DFT results

| crystal | symmetry | method | average volume per atom [Å3/atom] |
|---|---|---|---|
| tetragonal LaThH4 | P4/mmm | DFT (r2SCAN) | 14.3 |